[PBE] scandium(II) oxide (ScO) (Fm-3m), (210)-oriented surface: surface energy = 1.23 J/m²
[r2SCAN] ErYRu2 (Fm-3m): volume = 19.1 Å³ per atom